Simulation summary

Calculations on atomic H adsorbed on Si-terminated Mo3Si(110) precovered with 7.4 CH3 per nm² (1.35 nm² cell) with rev-vdW-DF2 (remark: the layer rearranges into a lower form than its reference) yield a shortest interfacial H–Mo bond, adsorbate H to surface Mo of 1.93 Å.